| Compound | Space group | Case | Theory | Remark | Result |
|---|---|---|---|---|---|
| diamond cubic Si | Fd-3m, #227 | $\mathrm{Bi_{Si}}$-$\mathrm{Si_{i}}$ pair, defect charge +1, Cs point symmetry | PBEsol at r2SCAN's lattice | - | average distance between the defect Si atom and 3 neighboring Si atoms (64-site supercell, single k-point) 2.485 Å |
| bimolecular gas-phase exchange ScCl$_{3}$ + SiH$_{2}$Cl$_{2}$ → ScHCl$_{2}$ + SiHCl$_{3}$ | - | - | transition-state theory with Eckart tunneling on ωB97M-V//ωB97X-D3(BJ) | not checked against measurements; in ωB97M-V at 300 °C it's limited by the products' separation, so only an upper bound | log10 P$_{rxn}$ (per collision, T = 100 °C, high-pressure limit) -16.4; log10 P$_{rxn}$ (per collision, T = 200 °C, high-pressure limit) -12.8; log10 P$_{rxn}$ (per collision, T = 300 °C, high-pressure limit) -10.5; log10 P$_{rxn}$ (per collision, T = 400 °C, high-pressure limit) -9.4 |